First-principles data

Q: What does HSE give for a Ca atom occupying a Zn lattice site (Ca(Zn)) in ZnTe (space group F-43m)?
A: The stable dopant charge state q (the only one) is 0.00 e.

Task: estimate the HISS result for a V_N–O pair near the HfO2/GaN(0001) heterointerface (interface 1 (HfO2 on Ga-polar GaN(0001)), 1.5 Å into the GaN) (remark: one site in one model; shallow levels aren't counted; its depth differs with its charge).
Answer: stable charge state at the VBM of GaN 1 e and equilibrium charge state with EF at the conduction band edge of GaN -1 e